Computed values

Formula  Symmetry  System  Functional  Remark  Result
KAs  P2_12_12_1  (001) surface, 17.3 Å slab  r²SCAN+D3(BJ)  -  VBM depth below vacuum 1.96 eV
magnesium tin nitride  I-42d  point defect Ga_Sn, 1 in every 8 substituted  v2-sregTM  doubtful  total magnetic moment per cell 0.407 μ_B; highest spin moment of any atom 0.059 μ_B
Bi3In3Se8  R-3m  -  optB88-vdW  -  D(E) averaged from about 0.4 eV below to about 0.4 eV above EF 0.250 states/eV per atom
ScRh6As4  P-6m2  neutral Rh vacancy (4-fold site), 33-atom cell, from the pure elements  r2SCAN  -  formation energy E_f 0.72 eV
Pt3Rb2Se4  Fmmm  -  optB88-vdW  -  calculated largest eigenvalue gap in the neighborhood of the Fermi level 1.069 eV; calculated energy gap between occupied and unoccupied states 1.069 eV
Ag7AuGe2Sb  Cm  -  LDA  -  calculated bandgap 0.00 eV
full-Heusler Ga2IrLi  -  point defect Ga_Ir^{0}, calculated in a cell of 32 atoms  LDA  -  D(E) averaged from about 0.4 eV below to about 0.4 eV above EF 0.342 states/eV per atom
Ti7HfN4  Imm2  (010) surface, 10.4 Å slab  r2SCAN  -  mean nearest-neighbour distance 2.049 Å; slab thickness between the outermost nuclei 9.522 Å; separation of the closest pair of atoms 1.979 Å
AlFeLa2O6  R-3  point defect La_Fe^{0}, calculated in a cell of 40 atoms  MS2  not the ground state  total magnetic moment per cell 3 μ_B; highest spin moment of any atom 0.946 μ_B
GaTi2C MAX phase  P6_3/mmc  point defect Tl_Ga, 1 in every 8 substituted  PBEsol  -  D(E) averaged from about 0.4 eV below to about 0.4 eV above EF 0.379 states/eV per atom
Cu2MgBaSi2  P-3m1  point defect Zn_Cu, 25% Zn substitution  r²SCAN+SOC  -  D(E) averaged from about 0.4 eV below to about 0.4 eV above EF 0.367 states/eV per atom
Al2Cu4TiSc  P4/mmm  -  PBEsol  -  D(E) averaged from about 0.4 eV below to about 0.4 eV above EF 0.323 states/eV per atom